First-principles data

According to DFT-LDA, monoclinic Hf1 O8 Ti2 W1 (Cm) has a density of states within about 0.4 eV of the Fermi energy of 0.328 states/eV per atom.